First-principles data

| Compound | Space group | Functional | Remark | Result |
|---|---|---|---|---|
| NbS₄SrTl | P2₁/m | r²SCAN+rVV10 | - | electron band mass 1.10 m₀ |
| O₉W₂Y₂ | Pbcn | r2SCAN meta-GGA | - | minimum tungsten–oxygen bond distance d_min 1.75 Å; minimum yttrium–oxygen bond distance d_min 2.19 Å |
| Ni₃Sr | Pmmn | r2SCAN meta-GGA | - | d_NN(Ni–Ni) 2.32 Å; minimum strontium–nickel bond distance d_min 2.91 Å |
| IrLaPdSn₂ | P2₁/m | r2SCAN meta-GGA | - | lightness in the CIE L*a*b* color space 72; a* (CIELAB colour) 3; b* 5; C* value in CIELAB color space 6 |
| CrF₈Na₂Sc | Cmmm | r²SCAN+U | - | m*_h,a 33 m₀ |
| MgNpO₆Sr₂ | P2₁/c | r²SCAN+U | - | minimum neptunium–oxygen bond distance d_min 2.06 Å; minimum magnesium–oxygen bond distance d_min 2.10 Å; minimum strontium–oxygen bond distance d_min 2.53 Å |
| BrHgInSe | P3m1 | r²SCAN+rVV10 | - | ab-plane effective electron mass 0.19 m₀; electron effective mass along the c axis 0.16 m₀ |
| SrMgNi(PO4)2 | P-1 | HSE06 hybrid DFT | - | calculated energy gap 5.4 eV |
| AlGaRb₂S₄ | Fddd | r²SCAN+rVV10 | - | electron effective mass for density of states calculations 0.48 m₀; CB effective density of states at 300 K 8.4e+18 cm⁻³; E_CB2 − E_CB1 0.29 eV; hole effective mass 2.0 m₀; m_h* (DOS) 2.6 m₀; effective valence band density of states (300 K) 1e+20 cm⁻³ |
| AgCl₆NaNp | P-31c | r²SCAN+U | - | magnitude of m_s(Np) with SOC 2.74 μB; total spin moment (SOC included) 2.87 μB per formula unit |
| Ti4W2Al3C3 | C2/c | r2SCAN meta-GGA | - | elastic stiffness C46 0.0 GPa |
| Ti₃VZn₄ | Pmmm | r2SCAN meta-GGA | - | average volume per atom 15 Å³/atom |
| La₂N₃W | Immm | r2SCAN meta-GGA | - | bulk modulus B 157 GPa |
| C₂₄H₁₈N₄O₆PdS₂ | P-1 | r²SCAN+rVV10 | - | average volume of nitrogen atoms by Bader partitioning 12.0 Å3; average volume of hydrogen atoms by Bader partitioning 6.3 Å3; average volume of palladium atoms by Bader partitioning 19.4 Å3; average volume of carbon atoms by Bader partitioning 10.6 Å3; average volume of oxygen atoms by Bader partitioning 19.4 Å3; average volume of sulfur atoms by Bader partitioning 5.7 Å3 |
| AlCa₃Pt₃ | Cmcm | r2SCAN meta-GGA | metallic, and in good metals electrons carry most of the heat | ratio of bulk modulus to shear modulus 2.41; longitudinal wave speed c_L 3.88 km/s; S-wave velocity V_S 2.01 km/s; Debye velocity 2.25 km/s; Debye temperature 239 K; minimum phonon thermal conductivity 0.56 W/m·K |
| C₈H₁₅F₃N₄O₄ | P2₁ | r²SCAN+rVV10 | - | average volume of carbon atoms by Bader partitioning 6.0 Å3; average volume of hydrogen atoms by Bader partitioning 4.5 Å3; average volume of oxygen atoms by Bader partitioning 17.6 Å3; average volume of nitrogen atoms by Bader partitioning 14.9 Å3; average volume of fluorine atoms by Bader partitioning 15.0 Å3 |
| NbRhCu | I4mm | r2SCAN meta-GGA | - | minimum niobium–rhodium bond distance d_min 2.66 Å; minimum niobium–copper bond distance d_min 2.69 Å |
| Cu₆Se₂Te | C2/c | r2SCAN meta-GGA | - | 4p-projected electron count per Se site in the occupied bands 4.8; band center ε_4p − E_VBM of occupied Se states -4.32 eV |
| Ge₂Mn₂Yb | I4/mmm | r2SCAN meta-GGA | - | volume scaling exponent of the magnetic moment 0.64; K 70.7 GPa |
| Bi₃I₂NaO₄ | Amm2 | r2SCAN meta-GGA | - | m_e* along b 0.40 m₀; m_e* along a 0.48 m₀; electron effective mass along the c axis 1.8 m₀ |
| Al₅Fe₄Pd | P4/mmm | r2SCAN meta-GGA | - | net magnetization 0.0 μB per atom |
| Br₃NW | P-1 | r²SCAN+rVV10 | - | calculated energy gap 1.6 eV |
| Ni4ZnGa | C2/m | r2SCAN meta-GGA | - | 450 nm reflectance 47 %; 550 nm reflectance 53 %; 633 nm reflectance 59 %; 650 nm reflectance 60 % |
| La₃Pt₅Zn₆ | Pmmn | r2SCAN meta-GGA | - | mean Bader charge on lanthanum atoms 1.60 e; mean Bader charge on platinum atoms -1.26 e; mean Bader charge on zinc atoms 0.25 e |